Zr3N2 (R-3c), (0001) surface, 7.8 Å film by DFT (PBE) => specific surface energy 2.45 J/m2
orthorhombic perovskite ScAlO<sub>3</sub>(001) surface, 9.9 Å film by DFT (PBEsol) (remark: doubtful: it includes the strain energy of another functional's geometry) => specific surface energy 1.86 J/m2
platinum palladium silicide PtPdSi (I-4m2, No. 119), (100) facet, 10.1 Å film by DFT (PBE) => specific surface energy 1.26 J/m2
2H-Au(10-10) surface, 15.1 Å film by PET-OMat-S (machine-learned potential) => specific surface energy 0.64 J/m2 [lab value: Au (fcc, Fm-3m): mean surface energy 1.4 J/m² (solid surface tension)]
copper indium gallium oxide Cu<sub>2</sub>InGaO<sub>4</sub> (P-3m1, No. 164), (10-10) facet, 13.6 Å film by MACE-MPA-0 (machine-learned potential) => specific surface energy 0.50 J/m2
W2MoSiGe5 (C2), (001) surface, 20.2 Å film by SevenNet-0 (machine-learned potential) => specific surface energy 0.68 J/m2
ordered RuGe<sub>0.5</sub>Si<sub>0.5</sub>(100) surface (P2<sub>1</sub>, No. 4), 14.4 Å film by DFT (PBE) => specific surface energy 1.77 J/m2
Ga<sub>3</sub>As<sub>2</sub>Bi(100) surface (I-4m2, No. 119), 6.3 Å film by DFT (LDA) (remark: doubtful: it includes the strain energy of another functional's geometry) => specific surface energy 0.66 J/m2
tetragonal SiS<sub>2</sub>(110) surface (I-42d, No. 122), 11.7 Å film by DFT (PBE) (remark: doubtful: it includes the strain energy of another functional's geometry) => specific surface energy 0.59 J/m2
CoCuSn2 (P-3m1), (11-20) surface, 4.0 Å film by DFT (LDA) (remark: doubtful: it includes the strain energy of another functional's geometry) => specific surface energy 1.54 J/m2
alpha-ThSi2-type LaSi<sub>2</sub>(100) surface, 8.5 Å film by DFT (PBE) (remark: doubtful: it includes the strain energy of another functional's geometry) => specific surface energy 0.99 J/m2
tungsten molybdenum carbide WMoC (P3m1, No. 156), (11-20) facet, 7.6 Å film by WC (remark: doubtful: it includes the strain energy of another functional's geometry) => specific surface energy 3.58 J/m2
ScCu3In2O6 (C2/m), (010) surface, 9.8 Å film by MACE-MPA-0 (machine-learned potential) => specific surface energy 0.86 J/m2
alpha-quartz SiO<sub>2</sub>(0001) surface, 9.1 Å film by DFT (PBEsol) => specific surface energy 2.40 J/m2 [lab value: SiO2 (quartz, P3121): mean surface energy 0.78 J/m² (powder)]
intermetallic Mg<sub>3</sub>Sn(111) surface (Pm-3m, No. 221), 10.3 Å film by DFT (PBEsol) => specific surface energy 0.61 J/m2
titanium vanadium oxide TiVO<sub>4</sub> (P-42<sub>1</sub>m, No. 113), (100) facet, 6.8 Å film by DFT (PBEsol) => specific surface energy 0.79 J/m2